Calculated properties

Within r2SCAN+rVV10, HfCl4 adsorbed on a full inhibitor layer of bis(dimethylamino)dimethylsilane (bound by SiMe2(NMe2)2 + H* → SiC4H12N* + C2H7N; 0.7 per nm²) on model SiOCH: methylated a-SiO2, 2.8 Si-CH3 nm⁻², 1.4 OH nm⁻² (1.45 nm² cell) (remark: not checked against measurements; one patch of a glass that a learned potential made; the slab may have a lower form) is found to have a molecular adsorption energy, E(surface + molecule) − E(surface) − E(molecule) of -0.48 eV.
Within PBEsol ΔSCF on HSE06 geometries, a Zn atom (bonded to 4 O at 1.94 to 2.06 Å; 2.3 Å from the defect's centre; 7.0 Å into the amorphous InGaZnO4 from the interface) at an O vacancy (charge 0; 6.4 Å into the amorphous InGaZnO4 from the interface) in a stack of amorphous Al2O3 film on amorphous InGaZnO4 (remark: atoms' shifts narrowly missed their lab check; one small model of the interface) is found to have a Zn 2p BE shift (reference: mean peak position inside the amorphous InGaZnO4, defect absent) of 0.07 eV, an initial-state Zn 2p CLS vs. the mean line of the defect-free a-InGaZnO4 interior of 0.26 eV and a Zn 2p CLS, screening part (ref. mean line inside defect-free a-InGaZnO4) of -0.19 eV.
lanthanum-doped Hf0.5Zr0.5O2 in the polar Pca2_1 phase, La on 6.25% of cation sites with compensating V_O on 1.56% of O sites ((001) film at +2% biaxial strain, one quasi-random Hf15Zr15La2O63 cell, lowest unconstrained path found for polarization reversal in 32 formula units) was studied in DFT-PBEsol (remark: not checked against measurements), where its energy barrier to polarisation reversal, ΔE_b equals 29.6 meV per formula unit.
Within r2SCAN on r2SCAN+rVV10 geometries, the reaction Zr-O + NH3 → Zr-NH2 + H-O of one molecule with one Zr-O bond in non-crystalline ZrO2 (at one 2.05 Å bond picked as typical, with the attacked Zr bonded to 7 O, and the leaving O to 3 Zr at angles of 98° and 140° to the bond) (remark: not checked against measurements; a learned potential made the glass; other bonds change too; the search is unsure in glasses with a metal; includes a lasting rearrangement of the glass) is found to have an E(pre-reaction complex) − E(empty glass) − E(free molecule) of 1.59 eV.
Within DFT-r2SCAN, an As• defect bonded to one each of Al, Ga and In near the Al2O3/In0.5Ga0.5As(001) (As-terminated) interface (1.0 Å into the In0.5Ga0.5As from interface 2, the lower As-terminated (001) face of In0.5Ga0.5As against Al2O3, total charge +1, reaction: As-H + H in a bond of the channel → bare As + H2) (remark: one path at one site in one model; the bonds that change differ from those named; not checked against measurements) is found to have a reaction energy of 1.26 eV.
Within r2SCAN+rVV10, beryllium-doped Hf0.5Zr0.5O2 in the polar Pca2_1 phase, Be on 3.12% of cation sites with compensating V_O on 1.56% of O sites ((001) film at +2% biaxial strain, one quasi-random Zr16Hf15BeO63 cell, single domain, axis 1 the long one and 3 along the polarization as counted from fluorite) (remark: not checked against measurements) is found to have an elastic stiffness coefficient c11 (Voigt notation) of 257 GPa, an elastic stiffness coefficient c22 (Voigt notation) of 360 GPa, an elastic stiffness coefficient c33 (Voigt notation) of 344 GPa, an elastic stiffness coefficient c23 (Voigt notation) of 107 GPa, an elastic stiffness coefficient c13 (Voigt notation) of 72 GPa and an elastic stiffness coefficient c12 (Voigt notation) of 79 GPa.
Within rev-vdW-DF2 on r2SCAN+rVV10 geometries, one titanium atom on free-standing monolayer 1H-WS2 with one tungsten vacancy (remark: the same calculation in r2SCAN+rVV10 missed its lab check) is found to have a binding energy at the most stable site, relative to the free atom (positive = bound) of 12.23 eV and an energy relative to an adatom on the pristine sheet at its deepest site of -10.07 eV.
the reaction HF + Ga(OH)2(NH2)(H2O) → NH3 + GaF(OH)2(H2O) in aqueous solution (undissociated molecules at 1 mol/L in pure water, no explicit solvent) was studied in r2SCAN-D4/SMD//B3LYP-D4 (remark: checked against only a few measurements; the continuum hydrates HF too weakly), where its change in Gibbs energy on reaction at 25 °C equals -1.8 kJ/mol.